First-principles data

Compound & Functional & Result \\
\hline
film of trigonal Ag$_{2}$F(01$\bar{1}$1) on orthorhombic ZnSb(001) & r2SCAN+rVV10 & shortest distance across 1.98 Å; interface dipole 0.288 eV \\
film of anti-ThCr2Si2-type Gd$_{2}$BiO$_{2}$(001) on defect chalcopyrite ZnAl$_{2}$Te$_{4}$(100) & r2SCAN+rVV10 & shortest distance across 3.03 Å; interface dipole -1.83 eV \\
film of trigonal PtSe$_{2}$(0001) on orthorhombic AlTaO$_{4}$(010) & r2SCAN+rVV10 & shortest distance across 2.74 Å; interface dipole -0.532 eV \\
film of cubic ZnSe(110) on orthorhombic Sr$_{2}$In$_{2}$O$_{5}$(100) & r2SCAN+rVV10 & shortest distance across 1.82 Å \\
Pm-3m VTc(100) on Pnma LaAsTe(101) & r2SCAN+rVV10 & shortest distance across 2.49 Å; interface dipole 0.112 eV \\
film of monoclinic Y$_{2}$MoO$_{6}$(100) on rhombohedral LaAlO$_{3}$(01$\bar{1}$2) & r2SCAN+rVV10 & shortest distance across 2.25 Å; interface dipole 1.66 eV \\
film of δ-NbN(100) on rhombohedral BaTiO$_{3}$(11$\bar{2}$0) & r2SCAN+rVV10 & shortest distance across 2.00 Å; interface dipole -0.560 eV \\
Fd-3m HfW2(110) on Fm-3m Cs2ZrCl6(110) & r2SCAN+rVV10 & shortest distance across 2.48 Å; interface dipole 0.789 eV \\
film of hexagonal Hf$_{2}$S(0001) on orthorhombic InVO$_{4}$(010) & r2SCAN+rVV10 & shortest distance across 2.05 Å; interface dipole -1.80 eV \\
R-3m LiCoO2(0001) on P3221 SiO2(10-10) & r2SCAN+rVV10 & shortest distance across 1.70 Å; interface dipole -5.68 eV \\
film of cubic LaPd$_{3}$(100) on P-AuBr(001) & r2SCAN+rVV10 & shortest distance across 2.62 Å; interface dipole -2.15 eV \\
P63/mmc Mg(10-11) on R-3m RbLaS2(10-14) & r2SCAN+rVV10 & shortest distance across 2.56 Å; interface dipole 1.55 eV \\
film of fcc Pd(100) on tetragonal Ba$_{2}$SnO$_{4}$(001) & r2SCAN+rVV10 & shortest distance across 2.24 Å; interface dipole 2.83 eV \\
film of hexagonal YB$_{2}$(10$\bar{1}$1) on cubic InP(110) & r2SCAN+rVV10 & shortest distance across 1.97 Å; interface dipole -1.20 eV \\
film of C15 YPt$_{2}$(110) on cubic GeTe(111), fit 2 & r2SCAN+rVV10 & shortest distance across 2.47 Å; interface dipole -0.412 eV \\
film of orthorhombic CaAg(010) on rhombohedral RhF$_{3}$(01$\bar{1}$2) & r2SCAN+rVV10 & shortest distance across 2.15 Å; interface dipole -5.21 eV \\